First-principles data

Task: estimate the r2SCAN result for a Ga dangling bond (backed by two As and one O) with added SH near the interface of Al2O3 on cation-terminated In0.5Ga0.5As(001) (0.3 Å into the In0.5Ga0.5As from interface 2, the lower cation-terminated (001) face of In0.5Ga0.5As against Al2O3) (remark: one site in one model; one charge is only metastable; a lower structure may be missing; the passivant also bonds to other atoms; the same calculation in HSE06 missed its lab check).
Answer: transition level above valence band of In0.5Ga0.5As (0/-1) 0.88 eV and transition level above valence band of In0.5Ga0.5As (-1/-2) 1.10 eV